formula	symmetry	theory	volume [Å³ per atom]
Mo4S2TeSe5	Pm	rVV10	21.3